1. InGaZnO4 (indium gallium zinc oxide) in P2/m, monoclinic, Zn_Ga-V_O, Ga and Zn ordered in rows, charge 0, spin 1/2, on the O site with 2 Ga and 2 Zn at a mean 1.99 Å, about Cs symmetry, nucleus: In with 6 O at 2.16 to 2.21 Å, 4.86 Å from the atom with the most spin, mean of 2 alike: PBEsol on HSE06 geometries (remark: this charge is never the stable one; the isotropic part lacks core polarization) A_iso(¹¹⁵In) 90.5 MHz, anisotropic ¹¹⁵In hyperfine interaction constant b (A∥ = a + 2b) 0.74 MHz